When the reaction O-H* + Mo(PhEt)2 → O-Mo(PhEt)(PhEt·H)* (Mo(PhEt)2 = bis(ethylbenzene)molybdenum) at a full inhibitor layer of (dimethylamino)trimethylsilane (bound by SiMe3(NMe2) + H* → SiC3H9* + C2H7N; 2.8 per nm²) on amorphous SiO2 surface with an OH density of 4.1 nm⁻² (1.45 nm² cell) is calculated with HSE06-D3(BJ)//r²SCAN+rVV10 (remark: not checked against measurements; a spectator ligand has slipped on or left its metal; one patch of a glass that a learned potential made; the slab has a lower form), the reaction energy with the products still adsorbed, referenced to the separated reactants is 2.70 eV.
When the etch step *OH + *OH → *O + H2O(g) (H2O forming from OH and a neighbouring OH; once the site has reacted with 2 HCl) on amorphous HfO2 with an unpassivated surface (1.19 nm² cell) is calculated with rev-vdW-DF2//r²SCAN+rVV10 (remark: not checked against measurements; one patch of a glass that a learned potential made; other bonds change too; the initial surface may have a lower form), the reaction energy to separated products at the most favorable site found is 1.14 eV.
When the reaction Ru(tmm)(CO)3 → Ru(tmm)(CO)2* + CO (Ru(tmm)(CO)3 = tricarbonyl(trimethylenemethane)ruthenium) at a full inhibitor layer of bis(dimethylamino)dimethylsilane (bound by SiMe2(NMe2)2 + H* → SiC4H12N* + C2H7N; 1.8 per nm²) on amorphous Al2O3 surface with an OH density of 7.2 nm⁻² (1.11 nm² cell) is calculated with optB88-vdW//r²SCAN+rVV10 (remark: not checked against measurements; one patch of a glass that a learned potential made; the slab has a lower form), the reaction energy with the products still adsorbed, referenced to the separated reactants is 1.17 eV and the overall energy change of reaction from isolated reactants to isolated products is 1.41 eV.
We ran r²SCAN+rVV10 on the reaction H2 → H* + H* (on the surface's metal atoms) on clean TiN(100) (1.16 nm² cell) (remark: not checked against measurements) and found that its reaction energy with the products still adsorbed, referenced to the separated reactants is 0.34 eV.